Simulation summary

rhombohedral TaBSe in No. 166, sheet, 1-layer slab by PET-OMAD-S (machine-learned potential) (remark: doubtful: it includes the strain energy of another functional's geometry) -> formation energy -0.83 eV per atom
monoclinic Hf2ZrS4Se2 in No. 5 by DFT-LDA (remark: doubtful: it includes the strain energy of another functional's geometry) -> formation energy -1.56 eV per atom
hexagonal K2AgAuTe2 in No. 187 by r2SCAN meta-GGA -> formation energy -0.77 eV per atom
orthorhombic ZnHg3Te4 in No. 31 by PET-MAD-S 1.6 (machine-learned potential) -> formation energy -0.30 eV per atom
hexagonal Mo3RuN4 in No. 187 by PET-OMat-S (machine-learned potential) -> formation energy -0.25 eV per atom
hexagonal ZrNbW2N4 in No. 187 by DFT (PBEsol) -> formation energy -0.86 eV per atom
TaCuGe in Pnma by r2SCAN+SOC -> formation energy -0.21 eV per atom
Zr2TaSe6 in R-3, sheet, 1 layer by PET-OMat-S (machine-learned potential) (remark: doubtful: it includes the strain energy of another functional's geometry) -> formation energy -1.15 eV per atom